First-principles data

Ir(111) surface with a (2×2) overlayer of O in fcc hollows at 0.25 ML coverage, band of the bend of CH bonded to two C and Ru (the 6th highest in wavenumber of 6 such; 3 modes per cell) at the reacting site after the step Ru(EtCp)2 → C14H17Ru* + H* (Ru(EtCp)2 dissociates at a C-H bond of an ethyl's CH3), 1.0 nm² cell by rev-vdW-DF2 (remark: such values missed their lab check in r2SCAN+rVV10; the product may have lower forms) -> intensity-weighted centroid of the harmonic frequencies 793 cm⁻¹
Zr at a Hf site in the (-111) twin boundary of the monoclinic HfO2 polymorph, charge 0, one solute atom per 1.32 nm² by DFT-HSE06 (remark: not checked against measurements) -> lowest segregation energy, referenced to a substitutional site in bulk HfO2 (negative values favour segregation) -0.10 eV
4H-silicon carbide, S_{C}-S_{C} complex, 4H polytype, charge +1, spin 1/2, on the hexagonal site of C and the quasi-cubic site of C, about Cs symmetry, nucleus: C with 4 Si at 1.84 to 1.89 Å, 1.86 Å from the atom with the most spin, mean of 2 alike by PBEsol on HSE06 geometries -> A_iso(¹³C) 20.7 MHz, dipolar ¹³C hyperfine coupling constant T (A∥ = a_iso + 2T) 1.27 MHz, ∫(ρ↑ − ρ↓) dV over the atom's Voronoi cell 0.024 electrons
amorphous Ga-Zn oxide (Ga:Zn = 5:1), O atom (bonded to 3 Ga; 2.83 Å from the defect) at interstitial H (charge +1; as a hydroxyl; nearest metals Ga at 2.4 Å, Zn at 2.6 Å, Ga at 2.6 Å, Zn at 3.1 Å and Ga at 3.1 Å) by DFT-r2SCAN (remark: not checked against measurements; a learned potential made the glass; includes a lasting rearrangement of the glass; without the cell's charged background, about 0.2 eV higher per unit of positive charge; with the core hole its sign may differ) -> initial-state O 1s binding energy relative to the average for oxygen in the defect-free film 0.19 eV, O 1s binding energy shift in the initial-state approximation, relative to the same atom without the defect 0.13 eV
luzonite Ga3AlAs4 (P-43m), B_{As}, an ordered alloy, with the pure elements as reservoirs by rev-vdW-DF2 with HSE06 band edges (remark: not checked against measurements) -> ΔHf (EF = E_VBM + Eg/2) 2.02 eV, preferred defect charge q with the electron chemical potential at mid-gap -2 e
Si0.5Ge0.5(100)-(2×1) with one Cl per dimer atom, etch step (*Ge)(*Si)GeCl2 + Cl(g) → (*Si)GeCl3 + *Ge• (Cl• breaking the Ge-Ge back bond; once the site has reacted with 1 Cl2), at a site where one Ge atom starts bonded to Cl at 2.18, Cl at 2.27, Si at 2.44, Ge at 2.53 Å, 1.22 nm² cell by RPBE//r2SCAN+rVV10 (remark: r2SCAN+rVV10 missed its lab check on barriers; includes the strain of a crowded layer; one random arrangement of the alloy; semilocal DFT tends to lower or remove radicals' barriers; the saddle may be that of another motion) -> Ea from the adsorbed state 0.32 eV, Eb,rev 1.45 eV
amorphous In-Zn oxide (In:Zn = 1:2), metal with a share of the trapped electrons at interstitial H (charge -1; with two electrons trapped on metals) by r2SCAN ΔSCF (remark: not checked against measurements; a learned potential made the glass; without the cell's charged background, about 0.2 eV higher per unit of positive charge; most sites may ionize in a larger cell; most sites include a lasting rearrangement of the glass; most sites are probably less stable than at charge +1) -> average Zn 2p binding energy shift for 16 sites occupied by Zn, with respect to the Zn average in the defect-free film -0.04 eV, lowest Zn 2p chemical shift from the mean zinc binding energy in the defect-free film (16 sites where the atom is zinc) -0.77 eV, ΔBE(Zn 2p) relative to the Zn mean in the defect-free film (max of 16 Zn sites) 0.52 eV
uncovered (111) face of rhodium, band of the Ni-C stretch of C bonded to Ni and O (one mode per cell) at the reacting site after the step Ni(CO)4 → Ni(CO)3* + CO*, 1.0 nm² cell by rev-vdW-DF2 (remark: not checked against measurements; the product may have lower forms) -> IR intensity per cell with the field normal to the surface 12 km/mol
GaN(0001) with an Cl to top-Ga ratio of 3:4, one impact of a neutral 35 eV Ar atom, incident along the normal, aimed at a point 0.1 Å from the highest atom, which is Cl, on a line that passes 0.13 Å from Cl 2.1 Å above the top and 0.40 Å from Ga at the top, slab at 0 K by DFT-r2SCAN (remark: not checked against measurements; one trajectory, not a mean; too near zero to tell its sign) -> energy of the relaxed post-impact slab and all outgoing species at rest, relative to the initial slab plus the isolated projectile 0.00 eV
Zr substituting for Al at the (101)[010] symmetric tilt grain boundary in θ-CuAl2, one solute atom per 0.92 nm² by DFT-PBEsol (remark: not checked against measurements; a lower structure of the clean boundary exists) -> lowest segregation energy, referenced to a substitutional site in bulk CuAl2 (negative values favour segregation) -0.21 eV
rhombohedral barium titanate (R3m), Se_{O}, with the pure elements as reservoirs by rev-vdW-DF2 with HSE06 band edges (remark: not checked against measurements) -> ΔHf (EF = E_VBM + Eg/2) 5.68 eV, preferred defect charge q with the electron chemical potential at mid-gap 0.00 e
amorphous In-Ga-Zn oxide (In:Ga:Zn = 3:1:1), O atom (bonded to 1 In and 3 Zn; 2.17 Å from the defect) at interstitial H (charge -1; as a hydroxyl; nearest metals Zn at 2.4 Å, Zn at 2.7 Å, In at 2.7 Å, In at 2.9 Å and In at 2.9 Å) by LAK on r2SCAN geometries (remark: such values missed their lab check; a learned potential made the glass; metals trap two of the electrons, and in HSE06 such forms are almost never as stable as charge +1; includes a lasting rearrangement of the glass; the sign means little, as η is near 1) -> ¹⁷O quadrupolar coupling constant C_Q 1.15 MHz
single Re atom adsorbed on monolayer MoS2, unreacted with the surface by HSE06+D3(BJ)//r2SCAN+rVV10 (remark: the same calculation in r2SCAN+rVV10 missed its lab check; the intact adatom is only metastable) -> adatom adsorption energy vs. free atom, sign chosen so that positive means bound 1.57 eV
monoclinic zirconia (P2_1/c), V_{O}-Ca_{Zr} complex, charge -1, spin 1/2, on the O site with 3 Zr at a mean 2.09 Å, about C1 symmetry, nucleus: O with 3 Zr at 2.09 to 2.26 Å and 1 Ca at 2.34 Å, 4.54 Å from the atom with the most spin by r2SCAN on HSE06 geometries -> nuclear quadrupole coupling constant of ¹⁷O 1.77 MHz, ∫(ρ↑ − ρ↓) dV over the atom's Voronoi cell 0.036 electrons
cubic BN (F-43m) with a 1.56% Sn fraction on the B sublattice (1.3×10²¹ cm⁻³), periodic array of neutral dopants, at the undoped r2SCAN lattice, no spin-orbit coupling by LAK on r2SCAN geometries (remark: the same calculation in HSE06 missed its lab check) -> calculated band gap change of the undoped host at the same electron concentration in a jellium background -0.022 eV, electron optical mass in the jellium-doped pure host at equal carrier density 0.425 m_0, bare plasma frequency ωp of the dopant-free host with equally many electrons in jellium 2.08 eV
K_i in amorphous Ta3N5, charge +1, Fermi level at mid-gap, mean over cells' lowest sites by DFT-r2SCAN (remark: not checked against measurements; a learned potential made the glass; the glass settled further in some cells) -> E_sol vs. bulk K -2.14 eV, solution energy relative to a free K atom -2.99 eV